| Formula | Symmetry | Case | Theory | Remark | Result |
|---|---|---|---|---|---|
| GeSi5 | P3m1 | (11-20) surface, 7.8 Å film, hydrogen-capped | revTPSS | doubtful: it includes the strain energy of another functional's geometry | excess energy per unit surface area vs. the bulk and free H2 molecules 0.110 J/m² |
| alpha-calcium pentafluoroaluminate | - | Ge substitutional on Al (Ge_Al), sublattice concentration 1/4 | PBE+D3(BJ) | - | calculated energy separation between the highest filled and lowest empty states 0.501 eV |